At the HSE level, NbSe (P6$_{3}$/mmc, hexagonal) (in the NbS lattice) shows a calculated E$_{gap}$ of 0.00 eV.